Computed values

TaPd2 (Immm), monocrystalline, zero surface specularity, mean over crystallographic orientations by r2SCAN + spin-orbit coupling + a Boltzmann size-effect model (remark: not checked against measurements; its bulk resistivity comes from a calculation that missed its lab check) => line resistivity at 295 K (5 nm CD, aspect ratio 1) 47.1 μΩ cm, line resistivity at 295 K (10 nm CD, aspect ratio 1) 33.1 μΩ cm, line resistivity at 295 K (20 nm CD, aspect ratio 1) 25.9 μΩ cm, line resistivity at 295 K (50 nm CD, aspect ratio 1) 21.6 μΩ cm
C49 TiSi2, (101) single crystal, transport along [10-1], fully diffuse surface scattering (p = 0) by r2SCAN + a Boltzmann size-effect model (remark: not checked against measurements; its bulk resistivity comes from a calculation that missed its lab check) => line resistivity at 295 K (5 nm CD, aspect ratio 1) 46.8 μΩ cm, line resistivity at 295 K (10 nm CD, aspect ratio 1) 29.9 μΩ cm, line resistivity at 295 K (20 nm CD, aspect ratio 1) 21.3 μΩ cm